| formula | space group | system | measured | functional | remark | result |
|---|---|---|---|---|---|---|
| Na₃Hg | Fm3̄m | under 6 GPa | - | DFT-LDA | - | density of states within about 0.2 eV of the Fermi level 0.377 states/eV per atom; mean Fermi velocity 8.525 10⁵ m/s |
| Ba₂Hf₂Se₃Te₃ | P6̄m2 | - | - | MS2 | - | density of states within about 0.2 eV of the Fermi level 0.241 states/eV per atom |
| TiVGe₂ | Cmmm | at the lattice parameters of TiNbGe₂ | - | SCAN | - | density of states within about 0.2 eV of the Fermi level 0.673 states/eV per atom; mean Fermi velocity 3.285 10⁵ m/s |
| InAgO | P4/mmm | - | - | PBEsol+SOC | - | density of states within about 0.2 eV of the Fermi level 0.191 states/eV per atom; mean Fermi velocity 6.181 10⁵ m/s |
| CoAgCu₆ | P4/mmm | (001) plane strained biaxially by -3%, remaining dimensions unchanged | - | DFT (PBE) | doubtful | density of states within about 0.2 eV of the Fermi level 0.590 states/eV per atom; mean in-plane stress, positive in tension -10.80 GPa |
| Ge2Ga2Se5 | P-3m1 | - | - | r2SCAN+rVV10 | - | density of states within about 0.2 eV of the Fermi level 0.138 states/eV per atom |
| WPF | P-6m2 | - | - | DFT-LDA | - | density of states within about 0.2 eV of the Fermi level 0.943 states/eV per atom |
| Sr₂FeNbO₆ | P4/mmm | - | - | r2SCAN+rVV10 | - | density of states within about 0.2 eV of the Fermi level 0.138 states/eV per atom; spin polarisation near the Fermi level -47.74 %; largest spin moment on one atom 4.015 μB |
| Se | C2/m | - | - | DFT (PBEsol) | doubtful: the k-mesh, or the interpolation on it, may be too coarse | density of states within about 0.2 eV of the Fermi level 0.152 states/eV per atom; mean Fermi velocity 6.014 10⁵ m/s |
| SrSnNbTiO₆ | F4̄3m | +0.75% (001) biaxial strain | - | WC | - | density of states within about 0.2 eV of the Fermi level 0.265 states/eV per atom |
| B1 TaC | - | - | shear modulus = 220 GPa (B1, 300 K), Young's modulus = 560 GPa | DFT (r2SCAN) | - | density of states within about 0.2 eV of the Fermi level 0.302 states/eV per atom; mean Fermi velocity 10.01 10⁵ m/s; shear modulus (Hill average) 230.9 GPa; Young's modulus (Hill average) 564.9 GPa; energy relative to the P-62m structure -507.3 meV/atom |
| AuAlO₂ | R3̄m | - | - | revPBE | doubtful | density of states within about 0.2 eV of the Fermi level 0.055 states/eV per atom |